Computed values

r2SCAN+rVV10 predicts that I-42m Cu2WS4(001) on P63mc ZnO(11-20) has a work per unit area to separate the interface into two free surfaces of 0.548 J/m^2, a shortest interfacial contact distance of 2.55 Å and an interfacial dipole shift of -1.02 eV.
r2SCAN+rVV10 predicts that Ag(001) in contact with MoN(10−11) has a reversible work per unit area to separate the interface into two free surfaces of 2.03 J/m^2, a work of adhesion (capped at twice the metal surface energy) of 2.03 J/m^2, a wetting angle of 55.7 ° and an interface distance d_int of 2.09 Å.
r2SCAN+rVV10 with HSE06 band edges predicts that fluorite CaF2(110) covered by tetragonal Rb2HgO2(110) has a valence band lineup (Rb2HgO2 measured from CaF2) of 3.39 eV and a conduction band lineup (Rb2HgO2 measured from CaF2) of -2.71 eV.
r2SCAN+rVV10 gives trigonal Ta2C(0001)/brownmillerite-type Ca2Al2O5(110) (remark: this method failed a lab check: work of separation) a work per unit area to separate the interface into two free surfaces of 1.47 J/m^2.
r2SCAN+rVV10 gives tetragonal Si3Ge(210) [diamond structure (310)]/hexagonal BeO(10-10) a work per unit area to separate the interface into two free surfaces of 0.862 J/m^2, a shortest interfacial contact distance of 1.81 Å and an interfacial dipole shift of 0.498 eV.
r2SCAN+rVV10 with HSE06 band edges gives tetragonal AgAlSe2(110) covered by trigonal CaCd2P2(10-11), lattice match 2 a valence band lineup (CaCd2P2 measured from AgAlSe2) of 0.713 eV and a conduction band lineup (CaCd2P2 measured from AgAlSe2) of 0.0190 eV.
r2SCAN+rVV10 predicts that P63/mmc ZrNi3(10-10) on Fm-3m Cu(111), fit 2 has a work per unit area to separate the interface into two free surfaces of 4.03 J/m^2, a shortest interfacial contact distance of 2.39 Å and a work function difference (ZrNi3 minus Cu) of -0.0542 eV.
r2SCAN+rVV10 with HSE06 band edges predicts that orthorhombic ZrSi(010)/orthorhombic Rh2S3(100) (remark: this method failed a lab check: a barrier's change between two metals on one substrate) has an n-type barrier height of 0.423 eV and a p-type barrier height of 0.722 eV.
r2SCAN+rVV10 with HSE06 band edges gives orthorhombic Al2TiO5(011) covered by rhombohedral Bi2GeTe4(0001) a valence band lineup (Bi2GeTe4 measured from Al2TiO5) of 2.41 eV and a conduction band lineup (Bi2GeTe4 measured from Al2TiO5) of -1.97 eV.
r2SCAN+rVV10 predicts that Ag(001) in contact with AlF3(11−20) has an interface distance d_int of 2.52 Å.
r2SCAN+rVV10 with HSE06 band edges predicts that L-Mg2NF(001) covered by γ-AgI(100) has a valence band lineup (AgI measured from Mg2NF) of 0.0295 eV and a conduction band lineup (AgI measured from Mg2NF) of -1.37 eV.
a dielectric-dependent hybrid + SOC predicts that the β-Al0.25Ga1.75O3/β-Al0.25In0.5Ga1.25O3 heterojunction grown on β-Al0.75In0.5Ga0.75O3(010) has a conduction band lineup (β-Al0.25In0.5Ga1.25O3 measured from β-Al0.25Ga1.75O3) of -0.428 eV, a calculated bandgap of β-Al0.25Ga1.75O3 of 5.06 eV and a calculated bandgap of β-Al0.25In0.5Ga1.25O3 of 4.56 eV.
r2SCAN+rVV10 with HSE06 band edges predicts that cubic Si(111) covered by orthorhombic CaCl2(100), lattice match 3 has a valence band lineup (CaCl2 measured from Si) of -4.05 eV and a conduction band lineup (CaCl2 measured from Si) of 1.88 eV.
HSE06 + SOC gives the Ge/In0.375Al0.25Ga0.375As0.5625P0.4375 heterojunction grown on Ge(110) a valence band lineup (Ge measured from In0.375Al0.25Ga0.375As0.5625P0.4375) of 0.789 eV, a calculated bandgap of Ge of 0.716 eV and a calculated bandgap of In0.375Al0.25Ga0.375As0.5625P0.4375 of 1.71 eV.
r2SCAN+rVV10 gives cubic ZnSe(110)/columbite CaNb2O6(100) a work per unit area to separate the interface into two free surfaces of 0.743 J/m^2, a shortest interfacial contact distance of 1.94 Å and an interfacial dipole shift of 3.37 eV.
r2SCAN+rVV10 gives fcc Pd(100)/fluorite CaF2(111) a shortest interfacial contact distance of 2.35 Å and an interfacial dipole shift of 0.825 eV.
r2SCAN meta-GGA predicts that the (001) Co2Fe8Ga surface (space group C2/m) has an E_vac − EF of 4.01 eV.
r2SCAN+rVV10 gives R-3c Ba3W2O9(01-12) on Pn-3m Cu2O(110) a shortest interfacial contact distance of 1.84 Å.
r2SCAN+rVV10 gives monolayer MoSe2 on WSi2(110) a rigid work of separation of 0.872 J/m^2, a vertical distance between the monolayer and the surface of 2.74 Å, a contact work function of 4.26 eV and a change in vacuum level upon adsorption of the 2D material of 0.133 eV.
r2SCAN+rVV10 gives tetragonal InGaSb2(100) [zincblende (110)]/cubic Cu3TaSe4(110) a work per unit area to separate the interface into two free surfaces of 0.595 J/m^2, a shortest interfacial contact distance of 2.47 Å and an interfacial dipole shift of 0.156 eV.
r2SCAN with hybrid band edges predicts that a GaN channel with a Ca0.9Al0.1O1.05 dielectric (remark: a learned potential made the glass) has a valence band lineup (GaN measured from Ca0.9Al0.1O1.05) of 0.879 eV.
r2SCAN+rVV10 predicts that cubic TiW(110) [bcc (110)]/C15 ZrW2(110) has a work per unit area to separate the interface into two free surfaces of 4.87 J/m^2, a shortest interfacial contact distance of 2.66 Å and a work function difference (TiW minus ZrW2) of 0.607 eV.
r2SCAN+rVV10 with HSE06 band edges predicts that hexagonal YGa2(0001)/monoclinic Cu2SiS3(010) (remark: this method failed a lab check: a barrier's change between two metals on one substrate) has an n-type barrier height of 1.10 eV and a p-type barrier height of 1.41 eV.
DFT (PBEsol) predicts that Ti3V2Ge3 (space group P63/mcm) has a K0 of 159 GPa.
r2SCAN+rVV10 gives NiSe2 in bilayer form (remark: this method failed a lab check: work of separation) an energy per unit area required to separate the layers of 0.431 J/m^2.
r2SCAN+rVV10 predicts that orthorhombic Fe3C(110)/rhombohedral KYS2(10-14) has a shortest interfacial contact distance of 2.25 Å and an interfacial dipole shift of 1.32 eV.
HSE06 + SOC predicts that the Ge/Si0.46875Ge0.53125 heterojunction grown on Si0.3125Ge0.6875(110) has a conduction band lineup (Si0.46875Ge0.53125 measured from Ge) of -0.0838 eV, a valence band lineup (Ge measured from Si0.46875Ge0.53125) of 0.437 eV, a calculated bandgap of Ge of 0.624 eV and a calculated bandgap of Si0.46875Ge0.53125 of 0.977 eV.
r2SCAN+rVV10 predicts that Pnma Ni2Ge(100) on P21/m Ir4Si5(001) has a work per unit area to separate the interface into two free surfaces of 3.07 J/m^2, a shortest interfacial contact distance of 2.21 Å and a work function difference (Ni2Ge minus Ir4Si5) of 0.400 eV.
r2SCAN+rVV10 with HSE06 band edges predicts that P63mc AlN(0001)A on P-3m1 CaMg2N2(0001) has a valence band lineup (AlN measured from CaMg2N2) of -1.60 eV and a conduction band lineup (AlN measured from CaMg2N2) of 0.739 eV.
r2SCAN+rVV10 predicts that monolayer BiOBr on Cu(111) has a rigid work of separation of 0.412 J/m^2, a vertical distance between the monolayer and the surface of 2.82 Å, a contact work function of 5.00 eV and a change in vacuum level upon adsorption of the 2D material of -0.555 eV.
r2SCAN+rVV10 gives Fm-3m Cu(111) on Pm-3m BaZrO3(100) a shortest interfacial contact distance of 2.19 Å and an interfacial dipole shift of 1.76 eV.
r2SCAN+rVV10 with HSE06 band edges gives orthorhombic LaInO3(100) covered by tetragonal Si3Ge(210) [diamond structure (310)] a valence band lineup (Si3Ge measured from LaInO3) of 2.64 eV and a conduction band lineup (Si3Ge measured from LaInO3) of -0.888 eV.